DFT results

Q: What does DFT (r2SCAN) give for the InRh2Si(001) surface in Pmmn?
A: The work function φ is 3.80 eV.

Task: estimate the DFT (r2SCAN) result for Ni2SiO4 spinel.
Answer: formation energy from the elements -1.96 eV per atom
When it is measured, the formation enthalpy is -328 kcal/mol, or -2.03 eV/atom (spinel, 298 K).

Q: What does DFT (r2SCAN) give for Cr4Al in I4/m?
A: The shear modulus μ is 127 GPa and the Young's modulus E is 278 GPa.

Task: estimate the DFT (r2SCAN) result for Ni5O12As2 in C2/m.
Answer: shear modulus μ 63 GPa and Young's modulus E 161 GPa

Q: What does DFT (r2SCAN) give for PdBaH3 in P6_3/mmc?
A: The ρ is 5.68 g/cc, the energy above the convex hull of competing phases is 124 meV per atom, the cohesive energy is 3.06 eV per atom and the DOS at EF is 0.37 per eV per atom.

Task: estimate the r²SCAN+rVV10 result for AlAgGeTe4 in I-4.
Answer: ρ 5.51 g/cc, energy above the convex hull of competing phases -6 meV per atom and cohesive energy 3.25 eV per atom

Q: What does DFT (r2SCAN) give for the hexagonal GaNiMn(10-13) surface in P6_3/mmc?
A: The surface energy σ is 1.61 J/m².

Task: estimate the r²SCAN+rVV10 result for the In2GeTe(001) surface in I-42d.
Answer: surface energy σ 0.70 J/m²

Q: What does a fit to the RPA's screening (on r²SCAN's bands) give for Cl in Cmce?
A: The screening wavenumber is 1.23 Å⁻¹.

Task: estimate the DFT (r2SCAN) result for Ga2Ta5C3 in R-3m.
Answer: net spin moment 0.00 μ_B/atom

Q: What does DFT (r2SCAN) give for Ba3Sb2O in Pbam?
A: The ρ is 5.43 g/cc, the energy above the convex hull of competing phases is -22 meV per atom and the cohesive energy is 4.10 eV per atom.

Task: estimate the r²SCAN+rVV10 result for layered NbLiO2.
Answer: formation energy from the elements -2.65 eV per atom